DFT results

compound, case, method, remark, ¹⁷O Fermi contact term [MHz], smallest-magnitude principal value of the ¹⁷O hyperfine tensor [MHz], principal ¹⁷O hyperfine coupling constant of intermediate magnitude [MHz], ¹⁷O hyperfine coupling Azz (largest-magnitude principal value) [MHz]
amorphous InGaZnO4 cooled from the melt at 3 K/ps, "O atom (neighbours Ga at 1.97 Å (which has 5 O), In at 2.14 Å (4 O), In at 2.24 Å (6 O), In at 2.42 Å (5 O); 4.18 Å from the defect) at an O vacancy holding one H (charge 0; as H on metal; the missing O was bonded to 2 In, 1 Ga and 1 Zn; nearest metals In at 1.6 Å, Ga at 2.3 Å, Zn at 2.3 Å, In at 2.4 Å and Ga at 3.4 Å)", r2SCAN, not checked against measurements; a learned potential made the glass; it may ionize in a larger cell; this form is never the stable one in HSE06, -44.5, -35.6, -35.7, -62.1